DFT results

* GaN with 16.7% cation-site Sc doping in the layered-hexagonal (h-BN-type) phase, layers held planar, clamped to the wurtzite phase's (0001) plane at 0% biaxial strain, one quasi-random Ga40Sc8N48 cell: r2SCAN+rVV10 effective coordination number of Ga 3.1, mean bond length of Ga 1.851 Å, effective coordination number of Sc 4.0, mean bond length of Sc 2.037 Å, effective coordination number of N 3.1, mean bond length of N 1.872 Å